Simulation summary

- γ-InSe (R3m) with Br on 3.12% of the Se sites (5.3×10²⁰ cm⁻³), bulk layered crystal, periodic array of neutral dopants, site beside 3 In (in its layer's upper half, along z), at the undoped r2SCAN+rVV10 lattice, site symmetry 3m, no spin-orbit coupling: TASK on r2SCAN+rVV10 geometries (remark: not checked against measurements; another form is close in energy, and other methods may prefer it) shift of the valence band edge on doping (aligned at the host's cores) -0.056 eV, spectral weight kept by the valence band edge 98 %, share of the valence band edge on Br 0.6 %, shift of the conduction band edge on doping (aligned at the host's cores) -0.086 eV, spectral weight kept by the conduction band edge 98 %, share of the conduction band edge on Br 1.4 %